[r2SCAN+rVV10//rev-vdW-DF2] reaction Al(acac)Cl2* → Al(acac)Cl* + Cl* on Al-terminated NiAl(100), acac: acetylacetonate (remark: the same calculation in rev-vdW-DF2 missed its lab check): Ea,app (from the gas-phase reactant) = -3.76 eV
[optB88-vdW//rev-vdW-DF2] reaction Rh(C2H4)2(Cp)* → Rh(C2H4)2* + (Cp)* on Rh(111) precovered with 3.8 NH per nm², supercell area of 1.57 nm² (remark: the same calculation in rev-vdW-DF2 missed its lab check on clean surfaces' barriers; any barrier to entering the layer is left out; only an estimate, as no saddle converged): Ea,app (from the gas-phase reactant) = -0.01 eV
[RPBE//rev-vdW-DF2] decomposition Al(N(CH3)2)3(a) → Al(N(CH3)2)2(a) + N(CH3)2(a) on pre-covered Al/Sc-terminated Al3Sc(111), 5.4 I nm⁻², supercell area of 2.03 nm² (remark: any barrier to entering the layer is left out): Ea,app (from the gas-phase reactant) = 1.94 eV
[rev-vdW-DF2] the reaction Ru(acac)2(CO)2* → Ru(acac)(CO)2* + acac* on Ru(10-15) precovered with 5.9 CO per nm², 1.69 nm² cell, acac: acetylacetonate (remark: this method missed its lab check on clean surfaces' barriers; any barrier to entering the layer is left out; DFT didn't follow the whole path): Ea,app (from the gas-phase reactant) = -1.49 eV
[RPBE//rev-vdW-DF2] reaction Ru(tmm)(CO)3* → Ru(CH2C(CH)CH2)(CO)3* + H* on Al-terminated RuAl(100) precovered with 16.1 H per nm², 1.61 nm² cell, tmm: trimethylenemethane (remark: any barrier to entering the layer is left out): Ea,app (from the gas-phase reactant) = 0.90 eV
[r2SCAN+rVV10//rev-vdW-DF2] HCOOH* → HCO* + OH* on Mo(110) precovered with 6.2 O atoms/nm², supercell area of 1.12 nm² (remark: the same calculation in rev-vdW-DF2 missed its lab check on clean surfaces' barriers; the layer rearranges into a higher form than its reference, and a lower one may exist; any barrier to entering the layer is left out): Ea,app (from the gas-phase reactant) = -1.16 eV
[RPBE//rev-vdW-DF2] SiHCl3* → SiHCl2* + Cl* on the Si-terminated NbSi2(10-12) surface with 3.9 CH3O/nm² preadsorbed, supercell area of 1.53 nm² (remark: the path may rise further; only an estimate, as no saddle converged): Ea,app (from the gas-phase reactant) = 0.96 eV
[optB88-vdW//rev-vdW-DF2] reaction Ni(CH2CHCH2)(Cp)* → Ni(cyclo[CCHCHCHCH])(CH2CHCH2)* + H* on Ni/Si-terminated NiSi(111) precovered with 7.8 Ni per nm², supercell area of 1.16 nm² (remark: the same calculation in rev-vdW-DF2 missed its lab check on clean surfaces' barriers): Ea,app (from the gas-phase reactant) = -2.74 eV
[RPBE//rev-vdW-DF2] the reaction Ti(CH3)Cl3* → Ti(CH2)Cl3* + H* on Si-terminated C54-TiSi2(111) precovered with 8.8 CH3 per nm², 1.36 nm² cell (remark: the surface itself rearranges; the layer rearranges into a higher form than its reference, and a lower one may exist; may include a further rebuilding of the surface): Ea,app (from the gas-phase reactant) = 3.97 eV
[r2SCAN+rVV10//rev-vdW-DF2] the reaction SiHCl3* → SiHCl2* + Cl* on Si-terminated NiSi2(111) precovered with 5.2 CH2CHCH2 per nm², 1.15 nm² cell (remark: the same calculation in rev-vdW-DF2 missed its lab check on clean surfaces' barriers; the layer has a lower arrangement that the search missed; the surface itself rearranges; the search may have missed a lower arrangement of the layer; the barrier may be too low, as DFT didn't follow the whole path): Ea,app (from the gas-phase reactant) = 1.94 eV
[r2SCAN+rVV10//rev-vdW-DF2] reaction Cu(hfac)2* → Cu(hfac)* + hfac* on Al-terminated θ-CuAl2(001) precovered with 21.9 Cu per nm², 1.83 nm² cell, hfac: hexafluoroacetylacetonate (remark: the same calculation in rev-vdW-DF2 missed its lab check on clean surfaces' barriers; the surface itself rearranges; counts from the reactant's rearranged layer; the layer is metastable; only an estimate, as no saddle converged): Ea,app (from the gas-phase reactant) = -3.92 eV
[RPBE//rev-vdW-DF2] the reaction SiBr3N(CH3)2* → SiBr2N(CH3)2* + Br* on Mo/Si-terminated tetragonal MoSi2(110) (remark: further bonds break past the saddle): Ea,app (from the gas-phase reactant) = -0.19 eV